formula  system  method  remark  result
missing O atom near the interface of amorphous ZrO2 with amorphous Al2O3  0.1 angstroms inside the Al2O3 (amorphous) from interface 1  DFT-HSE06  one site in one model; one charge is only metastable; the glass itself may hold the carrier; this method missed its lab check  (-1/-2) charge transition level above the a-ZrO2 VBM 5.20 eV
otherwise adsorbate-free GaSb(110) surface  reaction PH2* → PH* + H* (decomposition of an adsorbed fragment; the group's H moves to a surface Sb atom that is three or more bonds from its site, and its P atom bonds to a surface Ga atom that is two bonds from its site) at two bonded surface atoms (Ga-PH2 and Sb-H), surface cell area 1.58 nm²  HSE06-D3(BJ)//r2SCAN+rVV10  not checked against measurements; the surface rearranged as it relaxed  ΔE_rxn 1.63 eV; E_rxn to the product, at the best site located 0.68 eV
(101)-oriented alpha-cristobalite SiO2 with a silanol number of 4.9 OH/nm2 (all single silanols)  reaction O-Sn(NMe2)(OH)2* + H2O → O-Sn(OH)3* + HNMe2 (co-reactant's ligand exchange; following O-H* + Sn(NMe2)4 → O-Sn(NMe2)3* + HNMe2 and then O-Sn(NMe2)3* + H2O → O-Sn(NMe2)2(OH)* + HNMe2 and then O-Sn(NMe2)2(OH)* + H2O → O-Sn(NMe2)(OH)2* + HNMe2; the grafted Sn is bonded to one O of the surface), 1.63 nm² surface cell  transition-state theory on HSE06-D3(BJ)//r2SCAN+rVV10 with a ωB97M-V cluster correction  r2SCAN+rVV10 missed its lab check on barriers; the products lie above the transition state  decadic logarithm of the rate of passage over the barrier (s⁻¹ per empty site) starting from gas at 1 Torr and 300 °C 4.8; decadic logarithm of the rate of passage over the barrier (s⁻¹ per empty site) starting from gas at 1 Torr and 400 °C 4.4; log10 of the rate constant (s⁻¹) for reaction from the adsorbed state at 100 °C 9.1; log10 of the rate constant (s⁻¹) for reaction from the adsorbed state at 200 °C 9.9; log10 of the rate constant (s⁻¹) for reaction from the adsorbed state at 300 °C 10.4; log10 of the rate constant (s⁻¹) for reaction from the adsorbed state at 400 °C 10.8
intergranular diffusion of Zr along the Σ9 (221)[1-10] symmetric tilt boundary in fcc Cu  -  RPBE  the same calculation in r2SCAN missed its lab check  relative energy of substitutional Zr, referenced to the most stable Zr state there 0.15 eV; energy of the Zr–vacancy complex on Cu sites above the most stable Zr configuration there 0.00 eV; relative stability of the Zr interstitial/interstitialcy (energy above the lowest-energy Zr state there) 0.85 eV